Calculated properties

When the band of the O-H stretch of weakly hydrogen-bonded OH bonded to In and Si (one mode per cell) at the reacting site after the step O-SiMe3* + InMe3 → O-InMe2* + SiMe4 (earlier: SiMe3(NMe2) binds at O-H and loses NMe2 as HNMe2) on low-cristobalite SiO2(101) (single-silanol coverage: 4.9 nm⁻²) (1.6 nm² cell) is calculated with GGA-PBEsol (remark: such values missed their lab check in r2SCAN+rVV10; another conformer than in r2SCAN+rVV10; the product may have lower forms), the harmonic frequency ω is 3384 cm-1.